compound	space group	system	functional	result
Pt2CrTiO6	Cmmm	-	r2SCAN+U	net spin moment 0.2 μB/atom
Hf2Ti6MnB18	R-3m	double counting: fixed, bands: r2scan, kelvin: 600	r2SCAN+DMFT at 600 K with a fixed double counting	magnetic-ion PDOS normalized to the total DOS at the poorer DMFT gap edge (0 when the gap is absent or determined by a wide band) 0.00 %